[r2SCAN-D4/SMD//B3LYP-D4 with no outer waters] reaction [Au(C2H3N3)(H2O)3]³⁺ + C2H3N3 ⇌ [Au(C2H3N3)2(H2O)2]³⁺ + H2O in aqueous solution, ligand, in any protonation state: 1,2,4-triazole (remark: the same calculation in ωB97M-V/SMD missed its lab check; the method's mean absolute error on like measurements is 10.1 log units): log K for binding at 25 °C = 13.2
[PBEsol] hydroxylated α-cristobalite SiO2(101) (single silanols, 4.9 OH/nm²), band of the Si-O stretch of OH bonded to Hf and Si (one mode per cell) at the reacting site before the step O-HfI3* + NH3 → O-HfI2(NH2)* + HI (earlier: HfI4 binds at O-H and loses I as HI), 1.6 nm² surface cell (remark: not checked against measurements; less sure, as it couples to atoms that were held): out-of-plane IR intensity per cell = 47 km/mol
[optB86b-vdW on r2SCAN geometries] cubic niobium carbide [Fm-3m, no. 225], vacancy-assisted tantalum migration, Nb-substitutional, in a pair with V_Nb, rich limits at Δμ_i = 0 or zero vacancy formation energy, whichever is reached first, without other compounds (remark: the same calculation in r2SCAN missed its lab check; diffusion in real samples may be far faster): activation energy of diffusion with equilibrium vacancies, Nb-rich = 8.80 eV, activation energy of diffusion with equilibrium vacancies, C-rich = 8.67 eV
[LDA on r2SCAN+rVV10 geometries] substrate-free ZrO2 film 5 cation layers thick, cut parallel to the (111) plane of the cubic Fm-3m crystal, 45 Å² surface cell, 2 O swapped for NH on each of the top and bottom faces (remark: not checked against measurements): total energy of the corresponding bulk phase relative to the bulk m-phase (P21/c) = 94.9 meV per cation
[DD-r2SCAN] monoclinic IGZO [P2/m, no. 10], (N_O–V_Zn) defect complex, cations ordered, before electron capture at the O site with 3 In + 1 Zn (2.12 Å mean bond length), after it at the O site with 2 Ga + 2 Zn (1.99 Å mean bond length), net moment 0 μB at charge +3 and 1 μB at charge +2 (remark: it has rearranged away from the named sites; the same atoms are lower as another defect; an unsure charge correction; such barriers missed their lab check, and real ones can be far lower): electron capture barrier from Marcus theory (initial charge state +3) = 0.01 eV, classical hole capture barrier at charge +2 from the configuration coordinate diagram = 0.08 eV, non-radiative hole-capture barrier by Marcus theory, starting from charge state +2 = 0.04 eV
[RPBE//r2SCAN+rVV10] fluorinated wurtzite ZnO(10-10), with 11.9 F per nm², etch step HF(g) → F (on 3 Zn) + H (on 1 O), with the surface's O-Zn parted (HF splitting its H-F bond, starting over Zn and O), 1.34 nm² cell (remark: not checked against measurements; the surface is metastable, as it has a lower form): adsorption energy E_ads before reaction (negative = exothermic) = 0.06 eV, reaction energy from separated reactants to product = -0.12 eV
[RPBE on rescaled rev-vdW-DF2 geometries] H in place of one Co atom 0.1 Å below the Co/Si-terminated CoSi(100) surface, H sits at the side of the vacancy, whose formation is included (remark: the same calculation in rev-vdW-DF2 missed its lab check on pure metals): energy change on moving the impurity to this site from an equivalent site 4.3 Å below the surface = -1.29 eV
[HSE06 on r2SCAN geometries] amorphous oxide of In and Ga in the atomic ratio 2:1, Ga atom (bonded to 5 O at 1.90 to 2.00 Å), pristine structure from quench run 7 (remark: such values missed their lab check; a learned potential made the glass): ⁷¹Ga quadrupole coupling constant (C_Q) = 10.6 MHz
[r2SCAN on r2SCAN+rVV10 geometries] bare Si(111), with adatoms and rest atoms (2×2), surface Si atom (bonded to 3 Si, and to Br of the adsorbate; 0.2 Å above the adsorbate-free surface's top heavy atom) beside reacted HBr (split into Br (on Si) and H (on Si)), adsorption density 0.65 nm⁻² (remark: the real surface's full reconstruction is left out; other products may be lower): Q_Bader of Si (ground state) = 0.64 e, Bader atomic charge q(Si) in the core-hole final state, hole charge counted = -0.37 e
[ωB97M-V//ωB97X-D3(BJ)] the gas-phase addition W((CH3)3CN)2(N(CH3)2)2 + H2 → WH((CH3)3CNH)((CH3)3CN)(N(CH3)2)2 (remark: not checked against measurements): ΔH of reaction at 298 K = 18.0 kJ mol⁻¹, reaction free energy ΔG at 100 °C and 1 bar = 65.1 kJ mol⁻¹, reaction free energy ΔG at 200 °C and 1 bar = 77.9 kJ mol⁻¹, reaction free energy ΔG at 300 °C and 1 bar = 90.8 kJ mol⁻¹, reaction free energy ΔG at 400 °C and 1 bar = 103.8 kJ mol⁻¹
[HSE06 on r2SCAN geometries] amorphous In-Ga-Zn oxide (In:Ga:Zn = 2:1:3), Zn atom (bonded to 4 O at 1.88 to 2.03 Å), defect-free, quenched sample 6 (remark: such values missed their lab check; a learned potential made the glass): ⁶⁷Zn NMR quadrupolar coupling parameter C_Q = 22.1 MHz
[r2SCAN] interstitial B at the coincidence interface of RuAl(110) with O-terminated α-quartz SiO2(0001), most stable interstitial site, one solute atom per 1.26 nm², matched at 10:6 surface cells, rotated by 0°, SiO2 strained by 1.1% and -1% (remark: not checked against measurements; an idealized interface, with no sites tried inside the SiO2; the partner has distorted; may not be fully relaxed; the host has moments that may be an artifact; the interface was relaxed in a higher electronic state; an atom of the other material was displaced): segregation energy relative to an interstitial site in bulk RuAl (negative = favourable) = -2.14 eV